[HSE06] Tc₅ZnGa₃Si₆ in P1: calculated bandgap energy = 0.8 eV
[r²SCAN+rVV10] Cs₃Zr₄Se₈ in Pm: volume = 29 A^3/atom